According to PBE+D3(BJ), ordered WSe1.75Te0.25 in P3m1, No. 156 (-3% biaxial strain parallel to (0001)) has a lattice constant a of 3.208 Å, a lattice parameter c of 26.14 Å, a ρ_calc of 10.09 g/cm3, an average nearest-neighbor distance ⟨d_NN⟩ of 2.537 Å, a shortest Se nearest-neighbour distance of 2.516 Å and a longest Se bond length in the first coordination shell of 2.524 Å.

At the PBEsol level, HfZr2NbO8 in P-4m2, No. 115 (external pressure of 8 GPa) shows a lattice constant a of 3.528 Å, a lattice parameter c of 10.03 Å, a ρ_calc of 7.739 g/cm3, an average nearest-neighbor distance ⟨d_NN⟩ of 2.060 Å, a shortest Zr nearest-neighbour distance of 2.067 Å and a longest Zr bond length in the first coordination shell of 2.069 Å.

According to PBEsol, VN in Fm-3m, No. 225 (external pressure of 9 GPa) has a lattice constant a of 4.040 Å, a ρ_calc of 6.544 g/cm3 and an average nearest-neighbor distance ⟨d_NN⟩ of 2.020 Å. Measurements on VN (fcc, Fm-3m) at ambient pressure find a = 4.14 Å (298 K). Measurements on VN (rock-salt (B1), Fm-3m) at ambient pressure find a density of 6.13 g/cm³ (theoretical density from lattice constant).

According to PBE, AgNiAsCl in R3m, No. 160 has a lattice constant a of 3.422 Å, a lattice parameter c of 22.09 Å, a ρ_calc of 6.157 g/cm3, an average nearest-neighbor distance ⟨d_NN⟩ of 2.456 Å, a shortest Cl nearest-neighbour distance of 2.469 Å and a longest Cl bond length in the first coordination shell of 2.590 Å.